First-principles data

According to MACE-MPA-0 (machine-learned potential), substitutional yttrium on the strontium site (YSr) in Ba2CaSr in #123 (1-in-8 replacement) has an energy of substitution of 0.65 eV. According to r2SCAN, a neutral iridium-on-yttrium antisite defect (IrY) in IrSiY in #62 (24 atoms per supercell) has an average outward displacement of the defect's nearest neighbors of -0.064 Å and a maximum change in position of a host atom of 0.180 Å. At the HSE06 level, the (010) surface of Zr2Ru3PdSi3 in Amm2 (16.3 Å film) shows a work function Φ of 3.73 eV. According to r²SCAN+D3(BJ), PbTiO3 in P21/m has a ΔH_f of -2.48 eV/atom. As measured, PbTiO3 (macedonite, P4mm) has a formation enthalpy of -1198.7 kJ/mol (298.15 K).